Computed values

r²SCAN+rVV10 predicts that the etch step (*O)2SiF2 + HCl(g) + H2O(g) → (*O)SiClF2 + *OH + H2O(g) (HCl breaking the Si-O back bond, with H2O as the proton's relay) on (0001)-oriented α-quartz (SiO2) with 9.7 × 10¹⁴ geminal surface hydroxyls per cm² (1.44 nm² cell) (remark: not checked against measurements; a proton is already shared or passed in the adsorbed state) has an energy change on co-adsorbing the two unreacted molecules (negative means bound) of -1.24 eV.